DFT results

At the r²SCAN level, an In atom (bonded to 5 O at 2.09 to 2.35 Å) in InGaZnO₄ (amorphous, low density, 5.24 g/cm³) (non-defective cell, melt-quench realization 7) (remark: such values missed their lab check, which had only other elements; a learned potential made the glass; the sign means little, as η is near 1) shows an indium-115 quadrupolar coupling C_Q of -228 MHz and an EFG tensor asymmetry of 0.98.